Simulation summary

We ran GGA-PBEsol on Cs₂Rb₂Na₄Se₃S (I4mm, tetragonal) and found that its energy of mixing from CsRbNa2S2 and CsRbNa2Se2 in the P4mm structure is 3.469 meV/atom and its hole mass (harmonic mean over directions) is 1.112 m_e.